Compound  Space group  Case  Theory  Remark  Formation energy [eV per atom]  experiment
NaLiCu2Hf4Se10  Amm2  -  MACE-MPA-0+D3(BJ) (machine-learned potential)  -  -1.18  -
In2PSb  R3m  -  revPBE+D3(BJ)  doubtful: it includes the strain energy of another functional's geometry  0.01  -
Pt3NiSi4  P21/m, No. 11  -  MACE-MPA-0 (machine-learned potential)  -  -0.64  -
SrNi2As2  I4/mmm, No. 139  -  SevenNet-0 (machine-learned potential)  -  -0.68  -
Janus SnSSe  P3m1  sheet, 1 layer  PBE+D3(BJ)  -  -0.37  -
CdZrS3  R-3c, No. 167  -  DFT-LDA  -  -1.19  -
yttrium niobate  P2/c, No. 13  -  MACE-MPA-0 (machine-learned potential)  -  -3.27  -
Zn2SiGeN4  P21, No. 4  -  PET-MAD-S 1.6 (machine-learned potential)  -  -0.60  -
PdTa2S4Se2  Cm, No. 8  two-dimensional (2D) nanosheet, 1 layer  PET-MAD-S 1.6 (machine-learned potential)  doubtful: it includes the strain energy of another functional's geometry  -0.91  -
MgTiCu2  P4/mmm, No. 123  -  PET-OMat-S (machine-learned potential)  -  -0.09  -
PbSnSe2  R-3m, No. 166  -  optB88-vdW  -  -0.55  -
Cd3ZnTe2Se2  Cmm2  -  MS2  doubtful: it includes the strain energy of another functional's geometry  -0.47  -
tantalum(V) oxide  Cmmm, No. 65  -  DFT (PBEsol)  -  -2.89  Ta2O5 (phase not stated): formation enthalpy -489 kcal/mol (298 K)
Mo3ReS8  Cm, No. 8  two-dimensional (2D) nanosheet, 1 layer  optB86b-vdW  doubtful: it includes the strain energy of another functional's geometry  -0.82  -
Mg2HfSiAs4  I-4, No. 82  -  SevenNet-l3i5 (machine-learned potential)  -  -0.39  -
BaPb2Zn3O6  C2  -  DFT (PBE)  -  -1.44  -